Computed values

| crystal | symmetry | case | theory | remark | ⁹¹Zr Fermi contact term A_iso [MHz] |
|---|---|---|---|---|---|
| hafnium zirconate | Pc | F at the O position paired with N at the O position, polar orthorhombic phase, Hf and Zr in alternate (001) planes, charge -1, spin 1/2, on the O site with 1 Hf and 2 Zr at a mean 2.11 Å and the O site with 2 Hf and 2 Zr at a mean 2.19 Å, about C1 symmetry, nucleus: Zr with 6 O at 2.11 to 2.41 Å and 1 F at 2.17 Å, with the most spin | PBEsol on HSE06 geometries | hardly checked against measurements for such a metal; much of the isotropic part may be the PAW potential's error; the isotropic part is numerically unsure by about 3 MHz; the orbital term is left out, and may be large; the isotropic part lacks core polarization | 50.7 |
| m-zirconium oxide | - | Ti at the Zr position paired with an O-site vacancy, charge -1, spin 1/2, on the O site with 3 Zr at a mean 2.09 Å, about C1 symmetry, nucleus: Zr with 6 O at 2.04 to 2.29 Å, 3.85 Å from the atom with the most spin | DD-PBE0 on HSE06 geometries | hardly checked against measurements for such a metal; the isotropic part is numerically unsure by about 3 MHz; the isotropic part lacks core polarization | 28.4 |
| monoclinic hafnium dioxide | P2_1/c | Zr at the Hf position paired with the O self-interstitial, charge -1, spin 1/2, about C1 symmetry, nucleus: Zr with 8 O at 2.06 to 2.38 Å, part of the defect, 2.35 Å from the atom with the most spin | r2SCAN on HSE06 geometries | this charge is never the stable one; the isotropic part is numerically unsure by about 3 MHz; the isotropic part lacks core polarization; in a test radical the isotropic part was over 25% off the all-electron value | 4.51 |